formula & case & functional & remark & ΔE$_{B}$(O 1s) relative to Mo-bonded O in MoO$_{2}$Cl$_{2}$ gas [eV] \\
\hline
bare, unpassivated amorphous InGaZnO$_{4}$ & O atom (in ClMoO2; bonded to Mo) of reacted MoO2Cl2 (split into ClMoO2 (on Ga and O) and Cl (on Zn)), adsorption density 0.86 nm⁻² & HSE06 ΔSCF on r2SCAN+rVV10 geometries & not checked against measurements; one small patch, and a learned potential made the glass; other products may be lower; less sure, as electrons probably drifted into a level that the hole pulls down & -0.45 \\